Relaxed structures from a DFT study of interstitial O near the interface of Al2O3 on Al0.25Ga0.75N(0001)

They can include metastable forms and reference structures, such as a clean host or a free molecule. Learned potentials proposed many of the starting structures, and made any amorphous part.

A periodic cell (Al71Ga56H4N75O80, charge +1, net moment 1 μB), relaxed in r2SCAN:
286
Lattice="11.4785 0 0 -0.4415 11.47 0 -0.3357 -0.4538 23.5157" pbc="T T T"
N 3.495 0.889 0.02
N 5.582 3.179 0.041
N 2.532 4 0.124
N 10.954 4.796 0.113
N 7.847 5.496 0.066
N 0.804 10.095 0.062
N 0.361 1.683 0.197
N 8.726 2.399 0.153
N 4.717 6.292 0.195
N 6.924 8.596 0.187
N 6.539 0.166 0.32
N 1.741 7.082 0.274
N 10.046 7.844 0.327
N 3.951 9.334 0.254
N 9.116 10.924 0.332
Al 5.178 1.459 0.727
Ga 2.185 2.18 0.723
Ga 10.48 3.007 0.743
Ga 7.353 3.719 0.684
Ga 4.326 4.467 0.76
Ga 1.224 5.256 0.801
Ga 9.576 6 0.804
Ga 6.543 6.764 0.773
Al 3.493 7.575 0.837
Ga 0.361 8.353 0.845
Ga 2.568 10.626 0.758
Ga 10.96 11.34 0.803
Al 8.286 0.72 0.882
Ga 8.671 9.092 0.896
Al 5.669 9.838 0.859
N 5.178 1.388 2.678
N 2.16 2.163 2.702
N 10.523 2.964 2.701
N 7.402 3.719 2.687
N 4.322 4.485 2.725
N 6.529 6.791 2.733
N 3.405 7.556 2.729
N 2.56 10.665 2.724
N 10.958 11.366 2.749
N 8.246 0.677 2.765
N 1.246 5.3 2.756
N 9.619 6.005 2.76
N 0.403 8.301 2.789
N 8.733 9.083 2.815
N 5.668 9.888 2.75
Al 6.508 0.178 3.339
Al 3.45 0.927 3.334
Ga 0.372 1.693 3.345
Ga 8.743 2.472 3.342
Ga 5.643 3.188 3.315
Ga 2.553 3.971 3.334
Ga 7.84 5.494 3.347
Ga 4.758 6.278 3.342
Ga 3.876 9.358 3.34
Ga 10.958 4.74 3.371
Al 1.691 7.039 3.366
Ga 10.08 7.797 3.369
Ga 6.96 8.57 3.394
Ga 0.819 10.108 3.389
Ga 9.174 10.882 3.379
N 6.533 0.166 5.253
N 3.417 0.888 5.262
N 0.325 1.711 5.31
N 8.797 2.465 5.309
N 5.653 3.202 5.286
N 2.553 3.967 5.293
N 10.941 4.692 5.337
N 7.826 5.524 5.306
N 4.806 6.304 5.305
N 1.68 7.025 5.269
N 10.053 7.82 5.325
N 3.856 9.378 5.3
N 0.848 10.113 5.341
N 9.193 10.82 5.339
N 7.005 8.542 5.353
Ga -0.065 -0.096 5.941
Ga 8.313 0.666 5.892
Ga 5.184 1.421 5.895
Ga 2.107 2.186 5.935
Al 10.517 2.947 5.936
Ga 7.427 3.717 5.908
Ga 4.325 4.5 5.878
Ga 1.234 5.246 5.939
Ga 9.619 6.009 5.907
Al 6.545 6.782 5.893
Ga 3.442 7.571 5.905
Ga 0.363 8.313 5.925
Al 8.755 9.062 5.909
Ga 5.651 9.842 5.899
Al 2.57 10.62 5.924
N 4.275 4.489 7.826
N 6.556 6.766 7.782
N 8.783 9.061 7.809
N 2.601 10.597 7.836
N -0.022 -0.071 7.907
N 8.326 0.676 7.865
N 5.177 1.43 7.882
N 2.068 2.221 7.924
N 10.507 2.887 7.856
N 7.451 3.666 7.875
N 1.265 5.218 7.923
N 9.633 5.988 7.856
N 3.452 7.619 7.862
N 0.372 8.301 7.88
N 5.622 9.842 7.87
Ga 6.541 0.174 8.394
Al 8.765 2.42 8.446
Ga 5.632 3.24 8.424
Ga 4.775 6.296 8.396
Ga 7.005 8.559 8.418
Ga 9.238 10.839 8.447
Ga 3.393 0.916 8.51
Al 0.339 1.673 8.524
Al 2.58 3.964 8.474
Ga 10.926 4.704 8.492
Ga 7.863 5.488 8.463
Ga 1.703 7.042 8.499
Ga 10.09 7.76 8.496
Al 3.885 9.361 8.478
Ga 0.842 10.073 8.529
N 4.787 6.313 10.314
N 6.678 -0.112 10.386
N 8.776 2.401 10.351
N 5.578 3.344 10.36
N 2.655 3.98 10.398
N 7.85 5.451 10.419
N 10.113 7.705 10.448
N 7.027 8.544 10.351
N 3.907 9.401 10.388
N 9.316 10.785 10.395
N 3.288 0.908 10.491
N 0.265 1.659 10.483
N 10.894 4.672 10.468
N 1.718 7.022 10.476
N 0.916 10.016 10.502
Ga 7.395 3.654 10.933
Ga 1.239 5.208 10.895
Al 10.457 2.934 11.043
Al 4.37 4.643 10.978
Ga 6.548 6.755 10.978
Ga 3.5 7.578 11.013
Ga 8.803 9.026 10.99
Al 5.68 9.633 11.021
Ga 8.583 0.63 11.104
Ga 1.988 2.261 11.089
Al 2.602 10.594 11.147
Ga 4.774 1.849 11.16
Ga 9.564 5.97 11.186
Ga 0.371 8.238 11.154
Ga -0.419 11.249 11.175
O 6.111 0.587 11.4
H 8.427 0.518 12.611
O 4.779 4.815 12.717
O 1.15 5.038 12.724
O 6.626 7.268 12.734
O 5.417 9.755 12.735
O 7.292 3.314 12.76
O 3.864 7.404 12.813
O 9.085 8.94 12.816
O 10.358 3.002 12.861
O 2.667 10.801 12.941
O 4.551 2.198 12.964
O 1.771 2.484 12.986
O 9.032 6.078 13.016
O -0.2 10.73 12.975
O 0.245 7.897 13.06
Al 8.182 7.62 13.568
Al 5.648 3.467 13.659
Al 0.44 3.638 13.693
Al 5.334 8.175 13.73
Al 8.733 2.862 13.751
Al 0.823 6.398 13.813
Al 4.266 10.646 13.782
Al 3.955 5.943 13.881
Al 10.592 9.212 13.951
Al 3.153 2.361 14.11
Al 1.59 -0.249 14.215
O 8.62 1.283 14.591
O -0.365 5.3 14.596
O 2.368 6.201 14.698
O 5.481 0.41 14.768
Al 9.328 5.683 14.832
O 6.978 8.515 14.756
O 4.047 3.809 14.86
O 5.106 6.72 14.949
O 4.282 9.265 14.869
O 0.367 0.833 15.02
O 9.626 7.586 14.988
O 2.981 0.853 15.065
O 6.589 2.949 15.117
O 8.992 3.931 15.068
O 0.755 9.707 15.135
O 9.455 10.199 15.092
Al 10.109 0.458 15.253
Al 6.982 1.089 15.415
O 0.922 3.361 15.399
O 7.527 5.845 15.528
Al 7.993 9.534 15.839
Al 6.517 7.219 16.043
Al 7.467 4.145 16.208
Al 4.446 0.788 16.331
Al -0.099 4.752 16.357
O 7.238 11.007 16.378
Al 0.54 1.927 16.536
Al 2.328 6.402 16.461
Al 4.338 3.967 16.622
Al 4.032 9.045 16.564
O 2.501 8.144 16.743
O 10.274 1.3 16.764
O 9.745 5.684 16.806
Al 0.987 9.167 16.787
O 0.703 6.189 16.883
Al 9.667 7.475 16.916
O 6.111 1.326 17.013
O 7.997 8.165 16.982
O 3.821 2.347 17.111
O 5.308 7.954 17.231
O 5.925 4.488 17.267
O 3.246 5.186 17.343
O 10.802 8.809 17.297
O 3.918 10.687 17.272
O -0.21 3.409 17.536
O 8.469 3.713 17.678
Al 7.138 0.289 17.911
O 1.5 1.327 17.965
Al 9.585 2.391 17.95
O 1.562 9.836 18.38
O 8.461 1.106 18.638
Al 9.076 5.256 18.564
Al 3.284 2.267 18.803
O 9.728 7.117 18.849
Al 5.059 7.597 18.957
Al 10.271 9.232 18.975
Al 1.51 -0.054 19.104
Al 5.888 4.572 19.1
O 5.88 10.708 19.07
O 2.1 3.602 19.208
O 8.668 10.03 19.205
Al 4.062 10.59 19.204
O -0.644 10.944 19.183
Al 0.272 3.362 19.33
Al 2.91 5.243 19.268
O 3.732 8.749 19.255
O 4.64 5.939 19.351
O 1.676 6.582 19.364
O 3.391 0.557 19.456
O 10.535 2.072 19.471
O 4.788 3.201 19.533
O 10.648 4.848 19.485
Al 1.935 8.387 19.529
Al 9.824 0.399 19.56
O 7.536 5.141 19.589
Al -0.186 6.584 19.692
Al 7.093 9.621 19.725
O 6.495 8.022 19.808
O 0.107 8.444 19.952
O 1.575 -0.323 21.021
O 6.709 1.992 21.22
O 0.539 3.518 21.215
O 3.025 5.047 21.184
O 3.971 10.546 21.183
O 9.284 0.532 21.289
O 2.041 8.604 21.347
O 3.403 2.212 21.436
Al 5.222 2.849 21.424
O 5.792 4.679 21.411
O 8.931 3.768 21.473
Al 7.593 5.053 21.52
O 10.811 6.289 21.454
O 7.219 9.692 21.497
Al 3.176 0.389 21.553
O 8.015 6.852 21.61
O 4.816 7.573 21.598
O 10.012 9.204 21.623
Al 0.466 9.533 21.627
Al 10.59 4.464 21.711
Al 8.328 2.04 21.77
Al 2.23 3.555 21.757
Al 4.464 5.822 21.835
Al 6.62 8.002 21.754
Al 3.665 8.937 21.902
Al 9.627 7.464 22.016
Al 8.737 10.401 22.027
H 0.023 1.206 22.691
H 6.234 -0.304 22.809
H 1.37 6.648 22.768

A periodic cell (Al71Ga56H4N75O80, charge +2), relaxed in r2SCAN:
286
Lattice="11.4785 0 0 -0.4415 11.47 0 -0.3357 -0.4538 23.5157" pbc="T T T"
N 3.487 0.887 0.017
N 5.572 3.178 0.05
N 2.526 4.001 0.12
N 10.943 4.796 0.11
N 7.836 5.496 0.074
N 0.799 10.089 0.06
N 0.351 1.684 0.191
N 8.715 2.399 0.161
N 4.709 6.291 0.204
N 6.915 8.594 0.193
N 6.532 0.166 0.329
N 1.732 7.081 0.274
N 10.036 7.842 0.331
N 3.946 9.33 0.256
N 9.109 10.922 0.342
Al 5.168 1.46 0.721
Ga 2.177 2.181 0.708
Ga 10.472 3.009 0.733
Ga 7.341 3.722 0.678
Ga 2.562 10.623 0.746
Ga 4.316 4.467 0.758
Ga 1.214 5.255 0.789
Ga 9.566 5.999 0.8
Ga 6.533 6.764 0.775
Al 3.483 7.573 0.835
Ga 0.352 8.35 0.838
Ga 10.958 11.339 0.789
Al 8.278 0.72 0.883
Ga 8.662 9.087 0.892
Al 5.66 9.837 0.857
N 5.162 1.395 2.681
N 2.145 2.172 2.692
N 10.51 2.97 2.7
N 7.388 3.731 2.694
N 4.308 4.495 2.727
N 6.517 6.803 2.741
N 3.393 7.559 2.73
N 2.55 10.667 2.715
N 10.956 11.37 2.741
N 8.235 0.681 2.781
N 1.233 5.303 2.752
N 9.605 6.01 2.764
N 0.39 8.303 2.786
N 8.721 9.083 2.818
N 5.656 9.895 2.755
Al 6.485 0.186 3.327
Al 3.427 0.931 3.315
Ga 0.362 1.7 3.328
Ga 8.732 2.489 3.32
Ga 5.626 3.2 3.303
Ga 2.541 3.978 3.324
Ga 7.825 5.509 3.346
Ga 4.747 6.286 3.34
Ga 3.861 9.361 3.329
Ga 10.947 4.748 3.36
Al 1.678 7.042 3.357
Ga 10.07 7.799 3.364
Ga 6.948 8.581 3.394
Ga 0.813 10.106 3.373
Ga 9.181 10.878 3.352
N 3.382 0.895 5.242
N 6.503 0.189 5.267
N 0.305 1.722 5.3
N 8.776 2.482 5.316
N 5.633 3.222 5.279
N 2.541 3.981 5.289
N 10.924 4.702 5.335
N 7.805 5.548 5.317
N 4.796 6.32 5.31
N 1.663 7.032 5.263
N 10.038 7.828 5.328
N 3.841 9.383 5.293
N 0.84 10.111 5.328
N 9.202 10.826 5.33
N 6.991 8.574 5.364
Ga 8.303 0.667 5.755
Ga -0.047 -0.086 5.923
Ga 5.13 1.454 5.864
Ga 2.084 2.205 5.921
Al 10.507 2.959 5.917
Ga 7.397 3.743 5.888
Ga 4.309 4.52 5.878
Ga 1.22 5.256 5.926
Ga 9.604 6.02 5.901
Al 6.526 6.816 5.901
Ga 3.423 7.575 5.894
Ga 0.35 8.318 5.919
Al 8.747 9.075 5.904
Ga 5.622 9.857 5.891
Al 2.557 10.627 5.907
N 8.65 0.518 7.789
N 4.993 1.523 7.827
N 10.498 2.908 7.845
N 4.263 4.516 7.831
N 6.531 6.848 7.801
N 8.783 9.079 7.817
N 2.612 10.604 7.822
N 0.108 -0.059 7.891
N 2.006 2.271 7.908
N 7.405 3.718 7.865
N 1.251 5.229 7.913
N 9.61 5.99 7.859
N 3.419 7.602 7.854
N 0.353 8.304 7.881
N 5.55 9.856 7.867
Ga 5.591 3.259 8.447
Ga 4.756 6.31 8.414
Ga 6.003 0.148 8.541
Ga 3.257 0.948 8.512
Al 8.813 2.759 8.546
Al 2.567 3.986 8.479
Ga 10.943 4.754 8.511
Ga 7.819 5.574 8.473
Ga 1.678 7.04 8.506
Ga 10.081 7.747 8.516
Ga 6.979 8.651 8.458
Al 3.823 9.319 8.479
Ga 0.897 10.05 8.544
Ga 9.538 10.69 8.536
Al 0.33 1.695 8.551
N 7.829 0.645 8.736
N 4.773 6.279 10.334
N 8.797 2.55 10.37
N 5.591 3.244 10.386
N 2.651 3.981 10.393
N 7.799 5.548 10.42
N 6.934 8.757 10.386
N 3.821 9.369 10.373
N 9.34 10.832 10.43
O 6.036 0.114 10.469
N 3.271 0.891 10.486
N 0.274 1.687 10.5
N 10.882 4.706 10.478
N 1.684 7.02 10.477
N 10.056 7.746 10.458
N 0.869 10.016 10.506
Ga 8.4 0.664 10.8
Ga 1.24 5.206 10.91
Ga 7.368 3.747 10.969
Al 4.375 4.573 11
Ga 6.495 6.884 10.974
Ga 3.472 7.566 10.999
Ga 8.757 9.095 11.039
Al 5.519 9.849 11.037
Ga 4.945 1.583 11.095
Ga 2.032 2.257 11.102
Al 10.486 2.964 11.093
Al 2.544 10.577 11.138
Ga 0.012 -0.19 11.226
Ga 9.536 6.007 11.202
Ga 0.337 8.24 11.167
H 7.86 0.499 12.231
O 1.169 5.004 12.729
O 6.61 7.36 12.726
O 7.316 3.359 12.765
O 4.747 4.762 12.751
O 3.88 7.466 12.789
O 9.079 8.947 12.839
O 5.324 9.904 12.757
O 4.687 2.038 12.886
O 10.39 2.992 12.891
O 2.593 10.775 12.92
O 1.841 2.447 13.004
O 9 6.086 13.02
O -0.229 10.718 13.003
O 0.238 7.865 13.055
Al 8.166 7.634 13.587
Al 5.674 3.391 13.667
Al 0.486 3.607 13.713
Al 5.327 8.283 13.733
Al 8.735 2.861 13.778
Al 3.994 6.023 13.824
Al 0.844 6.375 13.814
Al 4.15 10.726 13.869
Al 3.266 2.194 14.043
Al 10.586 9.172 13.988
Al 1.14 11.152 14.22
O 8.665 1.22 14.485
O -0.357 5.306 14.589
O 2.415 6.166 14.668
O 5.534 0.406 14.818
Al 9.34 5.686 14.829
O 6.973 8.554 14.767
O 4.146 3.562 14.86
O 5.119 6.764 14.922
O 4.245 9.293 14.89
O 3.084 0.688 15.008
O 9.622 7.587 14.988
O 0.428 0.797 15.062
O 6.71 2.902 15.087
O 9.035 3.931 15.087
O 0.745 9.633 15.128
O 9.479 10.186 15.123
Al 10.148 0.448 15.225
Al 7.05 1.064 15.422
O 0.897 3.35 15.422
O 7.53 5.842 15.522
Al 8.01 9.543 15.862
Al 6.522 7.226 16.034
Al 7.495 4.134 16.209
Al 4.518 0.761 16.375
Al -0.103 4.741 16.354
Al 2.359 6.365 16.439
O 7.28 11.024 16.404
Al 0.536 1.926 16.558
Al 4.341 3.877 16.613
Al 4.034 9.032 16.587
O 10.255 1.334 16.722
O 2.519 8.108 16.747
O 9.753 5.683 16.814
O 0.725 6.179 16.842
Al 0.989 9.11 16.789
Al 9.662 7.466 16.928
O 6.157 1.345 17.031
O 7.996 8.158 16.983
O 3.812 2.274 17.135
O 5.926 4.432 17.235
O 5.316 7.94 17.233
O 3.254 5.122 17.307
O 10.801 8.787 17.307
O 3.954 10.669 17.307
O -0.206 3.413 17.56
O 8.479 3.712 17.69
Al 7.161 0.297 17.938
O 1.495 1.318 17.984
Al 9.598 2.39 17.96
O 1.565 9.81 18.369
Al 9.076 5.25 18.576
O 8.485 1.108 18.658
Al 3.27 2.239 18.822
O 9.725 7.104 18.863
Al 5.066 7.582 18.959
Al 10.273 9.221 18.981
Al 1.514 -0.079 19.102
Al 5.887 4.551 19.066
O 5.897 10.713 19.091
O 2.103 3.589 19.221
O 8.673 10.021 19.215
Al 4.082 10.576 19.227
O -0.64 10.93 19.181
Al 0.276 3.356 19.345
Al 2.915 5.225 19.257
O 4.642 5.919 19.318
O 3.741 8.734 19.264
O 1.674 6.564 19.351
O 3.39 0.531 19.474
O 10.553 2.058 19.479
O 4.788 3.188 19.528
O 10.639 4.838 19.513
Al 1.941 8.369 19.528
Al 9.839 0.393 19.577
O 7.521 5.134 19.584
Al -0.186 6.577 19.705
Al 7.099 9.611 19.734
O 6.496 8.014 19.814
O 0.11 8.433 19.958
O 1.574 -0.343 21.022
O 6.699 1.977 21.23
O 0.536 3.513 21.226
O 3.027 5.044 21.18
O 3.979 10.533 21.195
O 9.287 0.528 21.303
O 2.042 8.585 21.348
O 3.401 2.205 21.432
Al 5.217 2.846 21.412
O 5.783 4.67 21.425
Al 3.174 0.378 21.545
O 8.918 3.762 21.477
Al 7.579 5.046 21.513
O 10.812 6.29 21.466
O 7.219 9.681 21.507
O 8.01 6.841 21.615
O 4.816 7.557 21.6
O 10.009 9.198 21.628
Al 0.465 9.517 21.623
Al 2.229 3.554 21.75
Al 10.58 4.462 21.699
Al 8.319 2.033 21.771
Al 4.46 5.811 21.846
Al 6.617 7.992 21.755
Al 3.665 8.922 21.901
Al 9.62 7.459 22.016
Al 8.735 10.395 22.033
H 0.01 1.21 22.684
H 6.229 -0.304 22.818
H 1.364 6.649 22.768

A periodic cell (Al71Ga56H4N75O80), relaxed in r2SCAN:
286
Lattice="11.4785 0 0 -0.4415 11.47 0 -0.3357 -0.4538 23.5157" pbc="T T T"
N 3.49 0.885 0.016
N 5.576 3.176 0.036
N 8.719 2.397 0.149
N 2.528 3.999 0.122
N 10.946 4.796 0.109
N 7.84 5.494 0.065
N 0.8 10.091 0.059
N 0.354 1.683 0.193
N 4.711 6.289 0.2
N 6.918 8.594 0.185
N 6.533 0.164 0.315
N 1.735 7.081 0.272
N 10.038 7.844 0.326
N 3.946 9.329 0.255
N 9.11 10.921 0.329
Al 5.173 1.457 0.728
Ga 2.18 2.177 0.722
Ga 10.472 3.007 0.742
Ga 7.346 3.719 0.687
Ga 4.322 4.463 0.764
Ga 1.217 5.255 0.798
Ga 9.568 6 0.807
Ga 6.537 6.763 0.78
Al 3.486 7.572 0.842
Ga 0.353 8.351 0.846
Ga 2.564 10.623 0.76
Ga 10.953 11.338 0.8
Al 8.28 0.719 0.881
Ga 8.664 9.092 0.9
Al 5.664 9.837 0.86
N 5.169 1.39 2.673
N 2.151 2.166 2.698
N 10.51 2.969 2.695
N 7.391 3.724 2.687
N 4.317 4.487 2.723
N 1.236 5.304 2.749
N 6.52 6.798 2.735
N 3.397 7.556 2.729
N 5.66 9.893 2.747
N 2.551 10.667 2.721
N 10.945 11.368 2.742
N 8.236 0.681 2.76
N 9.607 6.011 2.76
N 0.391 8.304 2.786
N 8.721 9.09 2.816
Al 6.499 0.183 3.345
Al 3.442 0.929 3.338
Ga 0.358 1.696 3.34
Ga 8.731 2.475 3.35
Ga 5.634 3.188 3.324
Ga 2.546 3.978 3.332
Ga 4.751 6.279 3.35
Ga 3.871 9.36 3.345
Ga 10.948 4.745 3.371
Ga 7.828 5.5 3.355
Al 1.681 7.043 3.368
Ga 10.067 7.804 3.376
Ga 6.948 8.579 3.406
Ga 0.805 10.112 3.388
Ga 9.161 10.89 3.39
N 6.521 0.178 5.249
N 3.405 0.893 5.26
N 0.304 1.719 5.294
N 8.781 2.476 5.308
N 5.642 3.201 5.288
N 2.547 3.983 5.281
N 10.929 4.704 5.33
N 7.81 5.54 5.31
N 4.798 6.306 5.307
N 1.666 7.034 5.265
N 10.035 7.834 5.326
N 3.849 9.379 5.295
N 0.826 10.12 5.331
N 9.175 10.836 5.344
N 6.988 8.561 5.358
Ga 8.29 0.679 5.925
Ga 5.176 1.419 5.924
Ga 2.084 2.203 5.912
Al 10.503 2.958 5.935
Ga 7.413 3.73 5.916
Ga 4.321 4.499 5.891
Ga 1.223 5.255 5.941
Ga 9.607 6.021 5.911
Al 6.531 6.803 5.907
Ga 3.432 7.573 5.909
Ga 0.348 8.322 5.93
Al 8.737 9.081 5.925
Ga 5.636 9.869 5.927
Al 2.552 10.615 5.913
Ga -0.081 -0.085 5.953
N 10.498 2.91 7.843
N 4.278 4.481 7.837
N 6.538 6.805 7.794
N 8.762 9.09 7.819
N 2.574 10.578 7.807
N -0.034 -0.053 7.911
N 8.304 0.707 7.883
N 5.149 1.423 7.901
N 2.029 2.257 7.873
N 7.436 3.695 7.871
N 1.256 5.227 7.918
N 9.622 6.006 7.854
N 3.442 7.608 7.856
N 0.352 8.306 7.876
N 5.597 9.882 7.883
Ga 3.328 0.923 8.422
Ga 4.766 6.288 8.412
Ga 6.973 8.614 8.444
Ga 6.534 0.192 8.545
Al 0.323 1.696 8.531
Al 8.758 2.454 8.454
Ga 5.631 3.22 8.451
Al 2.573 3.97 8.471
Ga 10.914 4.719 8.496
Ga 7.846 5.523 8.458
Ga 1.687 7.05 8.499
Ga 10.065 7.785 8.499
Al 3.866 9.359 8.475
Ga 0.821 10.077 8.545
Ga 9.219 10.874 8.481
N 2.906 0.842 10.328
N 8.801 2.496 10.335
N 4.79 6.248 10.33
N 5.655 3.285 10.394
N 2.664 3.995 10.391
N 7.833 5.558 10.41
N 10.066 7.742 10.446
N 6.956 8.69 10.377
N 3.875 9.331 10.36
N 9.304 10.843 10.418
N 6.698 0.179 10.519
N 0.265 1.698 10.484
N 10.89 4.706 10.473
N 1.703 7.017 10.472
N 0.857 9.968 10.508
O 4.228 0.423 10.822
Ga 7.462 3.76 10.918
Ga 1.242 5.214 10.888
Al 10.462 2.954 11.047
Al 4.399 4.549 11
Ga 6.511 6.869 10.957
Ga 3.51 7.554 10.97
Ga 8.767 9.097 10.991
Al 5.61 9.908 10.99
Ga 8.47 0.673 11.064
Ga 1.999 2.315 11.105
Ga 0.338 8.223 11.141
Al 2.562 10.518 11.131
Ga 0.004 -0.204 11.17
Ga 5.566 1.587 11.223
Ga 9.556 6.014 11.172
H 8.609 0.778 12.592
O 1.177 5.013 12.722
O 6.598 7.335 12.728
O 5.325 9.901 12.729
O 7.346 3.341 12.751
O 4.761 4.786 12.755
O 3.866 7.463 12.784
O 9.07 8.955 12.819
O 4.787 2.09 12.897
O 10.422 3.005 12.876
O 2.554 10.751 12.936
O 1.881 2.467 13.012
O 9.005 6.099 13.005
O -0.247 10.733 12.991
O 0.23 7.876 13.051
Al 8.158 7.642 13.555
Al 8.786 2.837 13.745
Al 5.708 3.454 13.672
Al 0.51 3.607 13.693
Al 5.316 8.283 13.694
Al 3.98 6.027 13.82
Al 0.841 6.388 13.793
Al 4.152 10.725 13.83
Al 10.575 9.198 13.94
Al 3.338 2.207 14.002
Al 1.139 11.155 14.183
O 8.681 1.283 14.644
O -0.355 5.341 14.597
O 2.399 6.178 14.674
O 5.548 0.391 14.813
Al 9.336 5.697 14.793
O 6.966 8.557 14.755
O 4.136 3.608 14.857
O 5.102 6.769 14.926
O 4.239 9.298 14.868
O 3.106 0.721 14.993
O 9.603 7.591 14.986
O 0.44 0.806 15.061
O 6.675 2.927 15.113
O 9.029 3.945 15.053
O 0.746 9.655 15.128
O 9.472 10.191 15.116
Al 10.168 0.443 15.265
Al 7.038 1.088 15.445
O 0.868 3.361 15.419
O 7.523 5.845 15.519
Al 8 9.542 15.846
Al 6.511 7.231 16.013
Al 7.505 4.142 16.197
Al -0.116 4.742 16.344
Al 4.508 0.759 16.354
Al 2.347 6.36 16.441
O 7.264 11.008 16.419
Al 0.557 1.929 16.556
Al 4.353 3.888 16.605
Al 4.029 9.032 16.56
O 2.51 8.108 16.745
O 10.314 1.278 16.788
O 9.744 5.687 16.818
Al 0.987 9.124 16.779
O 0.728 6.15 16.89
Al 9.651 7.472 16.906
O 6.145 1.338 17.044
O 7.988 8.164 16.98
O 3.818 2.283 17.128
O 5.934 4.441 17.247
O 5.31 7.949 17.225
O 3.264 5.13 17.311
O 10.804 8.783 17.301
O 3.946 10.666 17.296
O -0.211 3.409 17.558
O 8.49 3.703 17.676
Al 7.159 0.291 17.94
O 1.515 1.325 17.993
Al 9.612 2.384 17.957
O 1.567 9.814 18.368
Al 9.078 5.251 18.565
O 8.483 1.11 18.657
Al 3.265 2.238 18.809
O 9.724 7.117 18.864
Al 5.064 7.584 18.947
Al 10.271 9.209 18.977
Al 1.517 -0.079 19.105
Al 5.888 4.552 19.07
O 5.895 10.707 19.093
O 2.101 3.593 19.212
O 8.675 10.021 19.206
Al 4.079 10.574 19.216
O -0.636 10.924 19.184
Al 0.275 3.363 19.341
Al 2.921 5.224 19.253
O 4.644 5.924 19.321
O 3.74 8.734 19.264
O 1.684 6.566 19.364
O 3.397 0.532 19.472
O 10.556 2.06 19.488
O 4.783 3.193 19.53
O 10.641 4.843 19.502
Al 1.943 8.37 19.526
Al 9.842 0.39 19.567
O 7.529 5.128 19.581
Al -0.183 6.577 19.695
Al 7.102 9.603 19.724
O 6.495 8.008 19.806
O 0.116 8.432 19.953
O 1.578 -0.341 21.021
O 6.705 1.987 21.214
O 0.541 3.523 21.222
O 3.034 5.038 21.179
O 3.979 10.532 21.193
O 9.285 0.524 21.292
O 2.044 8.59 21.346
O 3.398 2.203 21.431
Al 5.218 2.847 21.418
O 5.788 4.674 21.416
O 8.926 3.763 21.471
Al 7.585 5.045 21.516
O 10.814 6.29 21.459
O 7.225 9.676 21.495
Al 3.178 0.377 21.552
O 8.013 6.842 21.606
O 4.817 7.559 21.597
O 10.012 9.196 21.618
Al 0.468 9.519 21.627
Al 10.585 4.464 21.709
Al 8.323 2.034 21.768
Al 2.232 3.553 21.757
Al 4.463 5.812 21.847
Al 6.618 7.991 21.756
Al 3.666 8.923 21.905
Al 9.623 7.459 22.015
Al 8.737 10.393 22.027
H 0.016 1.207 22.686
H 6.226 -0.307 22.805
H 1.365 6.65 22.766
